Calculated properties

crystal & symmetry & system & functional & remark & theoretical energy gap [eV] & experiment \\
\hline
SnHfSe3 & P21/m & sheet, 2 layers & HSE06 & - & 0.49 & - \\
Au3In4Sb2 & Immm & (010) surface, 4.7 Å film & r2SCAN & - & 0.00 & - \\
Cd2HgZnTe4 & P1 & - & evGW0@PBEsol & - & 0.82 & - \\
(0 0 1) Cu6PdPt5 surface & P2/m & 19.5 Å slab & r2SCAN+D3(BJ)-ATM & - & 0.00 & - \\
ScBi3S6 & P21/m & - & optPBE-vdW & - & 1.02 & - \\
(0 0 1) Au6Pd2Cr surface & C2/m & 12.1 Å slab & HSE06 & not the ground state & 0.00 & - \\
(1 0 0) NiCuSrF6 surface & C2 & 10.8 Å slab & HISS & - & 5.68 & - \\
InSiTe3 & - & 2D form & HSEsol & - & 1.42 & - \\
(11-20) GaYGe surface & P3m1 & 4.1 Å slab & HISS & - & 0.00 & - \\
(1 0 0) AuRuNb surface & Cmcm & 7.6 Å slab & HSE06 & - & 0.00 & - \\
Ag2Zr & I4/mmm & - & HSE06 & - & 0.00 & - \\
AlLuH5F & I4mm & - & DD-r2SCANH & - & 5.24 & - \\
AlPtCaSr & R3m & - & HSE06 & - & 0.00 & - \\
Sr2Ca2Zn3 & R-3m & (10-11) surface, 8.9 Å film & LDA & - & 0.00 & - \\
2H-WTe2 & - & 2D form, 1 ML & HSE06 & - & 1.46 & WTe2 (1T', 6-layer polytype): band gap 0.06 eV (quantum spin Hall monolayer on bilayer graphene/6H-SiC, ARPES) \\
GaAuZr & - & film with its surfaces parallel to the (11-20) planes, ≈9 Å thick, Au → Cu substitution at the outermost Au sites & HSE06 & - & 0.00 & - \\